{"formula": "rhombohedral HgSeTeZn", "sg": "#160", "case": "neutral Se-on-Hg antisite defect, 28-site supercell", "xc": "DFT-LDA", "net spin magnetic moment per cell [μ_B]": 0.000, "maximum spin magnetic moment on a single atom [μ_B]": 0.000}
{"formula": "β-Li3PO4", "sg": "Pmn21", "case": "Mn substituting for Li (site 1 of 2), 8.33% Mn", "xc": "GGA-PBEsol", "net spin magnetic moment per cell [μ_B]": 4.031, "maximum spin magnetic moment on a single atom [μ_B]": 3.694}
{"formula": "orthorhombic PZT 50/50 (Pb2ZrTiO6)", "sg": "#25", "case": "N atom occupying an O lattice site (next to 2 Zr), 16.7% N-doped", "xc": "PBE+U", "net spin magnetic moment per cell [μ_B]": 0.989, "maximum spin magnetic moment on a single atom [μ_B]": 0.655}
{"formula": "orthorhombic O4TiV", "sg": "#65", "case": "neutral vanadium-on-Ti antisite defect, 24-site supercell", "xc": "DFT-LDA", "net spin magnetic moment per cell [μ_B]": 4.992, "maximum spin magnetic moment on a single atom [μ_B]": 0.956}